Calculated properties

formula & symmetry & method & remark & enthalpy of mixing ΔH_mix from the P4/mmm end members Pd2CuIn3 and Pd2NiIn3 [meV per atom] \\
\hline
Pd4CuNiIn6 & I4/mmm & r2SCAN-L & doubtful: it includes the strain energy of another functional's geometry & -0.308 \\